DFT results

r2SCAN predicts that Ti3SbN in C2/m has a volume per atom of 15.2 Å3/atom.
r2SCAN gives tetragonal NdCo2Ge2 in I4/mmm a ΔH$_{f}$ of -0.55 eV/atom.
r²SCAN+U predicts that BaTi$_{4}$O$_{6}$ in Pmm2, #25 has a principal EFG component V$_{zz}$ at the Ba site of -3.20 ×10²¹ V/m², an EFG asymmetry (Ba) of 0.23, an abs(C$_{Q}$) for Ba of 18.3 MHz and a maximum barium nuclear quadrupole resonance (NQR) frequency of 9.21 MHz.
r²SCAN+rVV10 gives TaMoSb in P4/nmm a ΔH$_{f}$ of -0.09 eV/atom.
r²SCAN+rVV10 gives Na2PtBr4 in I4/mmm an E above hull of 77 meV/atom, an E$_{coh}$ of 3.13 eV/atom, a crystal density of 4.83 g/cm^3 and a heat of formation with spin-orbit effects included of -1.073 eV/atom.
HSE06 predicts that tetragonal RbK2PtO4 in I-4m2 has a computed electronic band gap of 2.04 eV.
r2SCAN predicts that Pt$_{7}$In in Fm$\bar{3}$m, #225 (remark: metallic, and in good metals electrons carry most of the heat) has an electronic thermal conductivity κ$_{e}$ at room temperature estimated using the Wiedemann-Franz law of 47 W/(m K), a bulk modulus divided by modulus of rigidity of 4.41, a longitudinal elastic wave velocity (v$_{l}$) of 4.03 km/s, a transverse sound velocity of 1.68 km/s, a mean sound speed of 1.90 km/s, a Debye temp. of 226 K and a minimum lattice contribution to the thermal conductivity of 0.66 W/(m K).
HSE06 gives FePaGe2O8 in I-4m2 a maximum magnitude of the atomic-sphere moment μ(Fe) of 4.17 Bohr magnetons.
r2SCAN predicts that LaVN2 in C2 has an elastic stiffness constant C$_{46}$ of 2.2 GPa.
r2SCAN predicts that perovskite-type YRh3B in Pm-3m has an average volume of yttrium atoms by Bader partitioning of 13.3 Å3, an average volume of rhodium atoms by Bader partitioning of 17.6 Å3 and an average volume of boron atoms by Bader partitioning of 6.6 Å3.
r²SCAN+rVV10 gives C$_{4}$H$_{4}$CuN$_{4}$O$_{6}$ in Pmna, #53 a shear modulus of 14.0 GPa, a modulus of elasticity in tension of 36.1 GPa, a Poisson's ratio ν of 0.29, a crystal density of 2.28 g/cm^3, a B of 26.7 GPa and a universal elastic anisotropy index of 5.0.
r2SCAN predicts that TiCoPt in Cmcm, #63 has an average volume of titanium atoms by Bader partitioning of 9.2 Å3, an average volume of cobalt atoms by Bader partitioning of 12.0 Å3 and an average volume of platinum atoms by Bader partitioning of 20.1 Å3.
r2SCAN gives BiMoO4F in C2/m a m$_{e}$* of 2.70 m_e.
r2SCAN gives Na3SrB5O10 in P-1 a B–O nearest-neighbor distance of 1.32 Å, a Na–O nearest-neighbor distance of 2.24 Å and a Sr–O nearest-neighbor distance of 2.46 Å.
r2SCAN predicts that NaEuP$_{3}$O$_{9}$ in P$\bar{1}$, #2 has a mean Bader effective charge Q$_{B}$ of Na of 0.90 e, a mean Bader effective charge Q$_{B}$ of Eu of 1.69 e, a mean Bader effective charge Q$_{B}$ of P of 3.87 e and a mean Bader effective charge Q$_{B}$ of O of -1.58 e.
r²SCAN+U+rVV10 predicts that InTi$_{2}$Br$_{8}$ in C2/m, #12 has a hole mass 19° off the c-axis of 1.0 m_e, a hole effective mass at 19° from the normal to the bc plane of 7.9 m_e and a hole mass along the b-axis of 8.5 m_e.